First-principles data

- B2 FeSi, uniaxially strained by -1% along [001]: PET-OMAD-S (machine-learned potential) E(ε) − E(0) 0.874 meV atom⁻¹, uniaxial stress (tension positive) -2.826 GPa
- monoclinic C5H5ClIAs in P21/m: DD-r2SCANH theoretical direct gap Eg,dir 4.502 eV
- monoclinic Pt2MnSe6 in C2/m, ferromagnetic (010) planes stacked antiferromagnetically: rev-vdW-DF2 mean atomic volume 22 Å^3/atom
- hexagonal GaYbLi in P-6m2: DFT-PBEsol DOS within ~0.2 eV of EF 0.556 states/eV per atom
- orthorhombic Bi2FeCoO8 in Cmmm, (100)-plane biaxial strain: +2.25%, cell clamped out of plane: hybrid DFT (HSE06) theoretical bandgap energy 0.0 eV
- monoclinic V2Ti3N4 in C2/m: PET-MAD-S 1.6 (machine-learned potential) incompressibility 250 GPa
- tetragonal CuAg in P4/mmm: DFT (LDA) (remark: doubtful: it includes the strain energy of another functional's geometry) enthalpy of formation 0.1 eV atom⁻¹
- trigonal Zn3Mg3Se5Te in P3m1: DFT (r2SCAN) mh* (harmonic average over directions) 0.348 m₀, median energy of optical excitations 6.012 eV